When CrGeO4 in I4_1md is calculated with DFT (r2SCAN), the net magnetic moment μ is 0.3 μB/atom.
When VCu2 intermetallic in P4/nmm is calculated with DFT (r2SCAN), the computed energy band gap is 0.0 eV.
We ran the study of doping limits (r2SCAN, against HSE06's band edges) on thortveitite-type zinc diphosphate and found that its n-type doping limit below the CBM is 1.62 eV and its p-type Fermi level limit above Ev is 1.16 eV.
We ran DFT (r2SCAN) on a neutral S vacancy in zinc-blende ZnS in F-43m and found that its change in net magnetic moment per vacancy is 0.00 μ_B.
We ran DFT (r2SCAN) on the (101) facet of niobium palladium boride NbPdB in Pnma and found that its work function is 4.6 eV.
We ran DFT (r2SCAN) on the (112) facet of Ni3Pd4 intermetallic in C2/m and found that its r2SCAN molecular adsorption energy of H2O is -0.59 eV.
We ran DFT (r2SCAN) on Sr2Ta8O11 in I4/mmm and found that its V/N is 13 Å^3/atom.
We ran DFT (r2SCAN) on the (210) facet of vanadium cobalt silicide VCoSi in Pnma and found that its work function is 4.8 eV.
When SbAsSe3 in Pnma is calculated with r2SCAN+D4, the bulk modulus B is 30 GPa.
We ran DFT (r2SCAN) on the (001) surface of Cu13Ge2 in C2/m and found that its surface energy is 1.4 J/m^2.
When the (010) facet of Fe3CoGa intermetallic in Cm is calculated with r2SCAN+rVV10, the work function is 4.8 eV.
When Dy2CuAl3 in R-3m is calculated with DFT (r2SCAN) (remark: 4f levels left out), the computed energy band gap is 0.0 eV.
We ran HSE06 with spin-orbit coupling where it matters, averaged at 300 K, over all directions on AlCuSiSe4 in I-4 and found that its average hole effective mass (HSE06) is 0.91 m0.
When silicon monosulfide (SiS) in Cmcm is calculated with the study of doping limits (r2SCAN+rVV10, against HSE06's band edges), the p-type Fermi level limit above Ev is -1.50 eV.
When LuMgCrS4 in Imma is calculated with DFT (r2SCAN), the shear modulus G is 30 GPa and the Young's modulus is 80 GPa.
When BaCo intermetallic in R-3m is calculated with r2SCAN+rVV10, the largest atomic magnetic moment is 1.75 μ_B, the net magnetization is 0.29 T, the spin polarization ratio at the Fermi energy (absolute value) is 15 % and the min(E_non-FM) − EFM is 18 meV per magnetic atom.
When the (001) facet of SrCaAg2 intermetallic in Pmma is calculated with RPBE, the RPBE-calculated hydrogen adsorption energy ΔE_H* is -0.16 eV, the E_ads of CO (RPBE) is -0.42 eV and the E_ads(H) − E_ads(CO) (RPBE) is 0.26 eV.
When tetragonal copper cadmium germanium selenide is calculated with DFT (r2SCAN), the bulk modulus B is 64 GPa.
When the silver zinc gallium telluride AgZnGaTe3 in C222_1 is calculated with DFT (r2SCAN), the V/N is 30 Å^3/atom.
We ran DFT (r2SCAN) on ErTi2Fe9 intermetallic in R-3m and found that its V/N is 14 Å^3/atom.
We ran DFT (r2SCAN) on Li3Zn3Ge6O16 in P21 and found that its V/N is 10 Å^3/atom.
We ran DFT (r2SCAN) on the (11-1) facet of InB3O6 in C2 and found that its surface energy is 0.8 J/m^2.
We ran DFT (r2SCAN) on Ta3SiN in Cmcm and found that its V/N is 14 Å^3/atom.
When CaHoCd4 intermetallic in Immm is calculated with DFT (r2SCAN), the V/N is 25 Å^3/atom.
When the (10-10) surface of Mg2IrGa3 in P63/mmc is calculated with DFT (r2SCAN), the work function is 3.8 eV.
When HgZn4S5 in R3m is calculated with r2SCAN+rVV10, the formation energy from the elements is -0.8 eV per atom.
We ran rev-vdW-DF2 on bismuth arsenide (BiAs) in R3m and found that its computed energy band gap is 0.0 eV.
We ran r2SCAN+rVV10 on the indium tin selenide In2SnSe in I-42d (remark: 71% if the elements aren't told apart) and found that its Wulff area fraction of the main facet family is 41 %.
We ran DFT (r2SCAN) on stannite HgCu2GeTe4 and found that its shear modulus G is 23 GPa and its Young's modulus is 59 GPa.
When the zirconium molybdenum oxide ZrMoO5 in C2/c is calculated with hybrid DFT (HSE06), the V/N is 17 Å^3/atom.
We ran r2SCAN+rVV10 on ScLiSi2O6 pyroxene in C2/c and found that its calculated density is 3.10 g/cc, its energy relative to competing phases is -8 meV atom⁻¹ and its cohesive energy is 6.45 eV per atom.
When V15NbSi8O56 in R3 is calculated with DFT (r2SCAN), the shear modulus G is 50 GPa and the Young's modulus is 120 GPa.